Calculated properties

- Sr2Ni3AuZn4 (Amm2): HSE06 (remark: doubtful) mixing enthalpy with respect to I4/mmm SrAu2Zn2 and I4/mmm SrNi2Zn2 -3.008 meV/atom